Relaxed structures from a DFT study of the gas-phase protolysis MoCl5 + PH3 → Mo(PH2)Cl4 + HCl

They can include metastable forms and fragments. Learned potentials proposed many of the starting structures.

A free molecule (4 Cl, 2 H, 1 Mo and 1 P atoms, doublet), relaxed in ωB97X-D3(BJ):
8
pbc="F F F"
Mo -0.419 0.255 0.687
Cl 0.794 0.768 2.511
Cl -2.6 0.461 0.85
Cl -0.116 -1.951 1.153
Cl 0.177 2.251 -0.229
P 0.161 -0.489 -1.466
H 0.922 -1.672 -1.423
H 1.083 0.376 -2.082

The reactants' complex (5 Cl, 3 H, 1 Mo and 1 P atoms, doublet), relaxed in ωB97X-D3(BJ):
10
pbc="F F F"
Mo 0.099 0.86 0.761
Cl 0.695 2.556 2.058
Cl 0.717 -0.931 2.062
Cl 2.126 0.699 -0.367
Cl -2.051 0.332 1.308
Cl -0.784 1.984 -1.039
P -0.168 -1.035 -0.892
H 0.743 -2.087 -0.721
H 0.025 -0.669 -2.232
H -1.402 -1.709 -0.939
